First-principles data

| compound | case | method | remark | result |
|---|---|---|---|---|
| unsupported 6-cation-layer Hf0.5Zr0.5O2 (100) slab cleaved from the monoclinic P21/c phase | Hf and Zr in alternate planes, with 4 H2O taken up on each face per 27 Å² cell | r²SCAN+rVV10 | the same calculation in HSE06 missed its lab check; some molecules are loosely bound and turn easily; sensitive to the arrangement of H; the k-mesh can miss a band edge | ionisation energy (from the bulk band edge, face with the higher vacuum level) 7.76 eV; ionisation energy (from the bulk band edge, face with the lower vacuum level) 7.68 eV |
| unsupported 6-cation-layer HfO2 (001) slab cleaved from the monoclinic P21/c phase | with 1 × (O added as a peroxide) on each face per 26 Å² cell | one-shot HSE06 on r²SCAN+rVV10 orbitals and geometries | this method missed its lab check; the k-mesh can miss a band edge | ionisation energy (from the bulk band edge, mean of both faces) 8.65 eV |
| Pca2_1 ZrO2 (001) slab in vacuum (6 cation layers) | polar axis c, with 1 H2O taken up on each face per 27 Å² cell, faces named by its polarization as cut | r²SCAN+rVV10 | not checked against measurements; the film left that phase as it relaxed, and what it became depends on the search; sensitive to the arrangement of H; the k-mesh can miss a band edge | ionisation energy (polarization's positive face) 7.01 eV; ionisation energy (polarization's negative face) 7.11 eV; electron affinity (polarization's positive face) 2.82 eV; electron affinity (polarization's negative face) 2.91 eV; computed band gap (counting any surface states) 4.19 eV |